First-principles data

compound  space group  theory  hole mass (harmonic mean over directions) [m_e]
LaLu3S8  P1  rev-vdW-DF2  0.997